DFT results

crystal; symmetry; case; functional; CO adsorption energy (RPA) [eV]
A15 Mo3Os; Pm-3n; (100) surface; RPA, on RPBE's structures; -1.69
Rh6Ti2B(111) surface; Fm-3m, #225; -; RPA, on RPBE's structures; -1.87